crystal, symmetry, system, functional, result
ReMoO6, Pmm2, under uniaxial strain of -1.5% in the [010] direction, DFT (PBEsol), longest distance from Mo to its first shell of neighbours 2.056 Å; mean transverse strain 0.224 %
TaWMo2P4, Pmm2, -0.8% equibiaxial strain in (001), DFT (r2SCAN), longest distance from Mo to its first shell of neighbours 2.477 Å; strain normal to the (001) plane 0.650 %
MoAg, Cmmm, -1.6% equibiaxial strain in (100), DFT (r2SCAN), longest distance from Mo to its first shell of neighbours 3.063 Å; strain normal to the (100) plane 2.702 %
Nb2WMo, Cmm2, under uniaxial strain of +1.6% in the [100] direction, DFT (PBE), longest distance from Mo to its first shell of neighbours 3.278 Å; mean transverse strain -0.454 %